Compound  Case  Functional  Remark  Core-level Mo 3d5/2 binding energy (from the Fermi level, calibrated to one measured line) [eV]  Core-level Mo 3d5/2 binding-energy shift (relative to the substrate's own line) [eV]
clean Mo(110)  surface Mo atom (bonded to 10 Mo, and to F of the adsorbate; 0.1 Å above the adsorbate-free surface's top heavy atom) beside intact adsorbed CH3F, adsorbed at a surface density of 0.89 × 10¹⁴ per cm²  RPBE ΔSCF on r²SCAN+rVV10 geometries  its lab check passed, but had no case like this  227.80  -0.10